With DFT (r2SCAN), we obtain for MgCu2Se2 in #166 a specific heat c_v at 298 K of 0.385 J/g·K.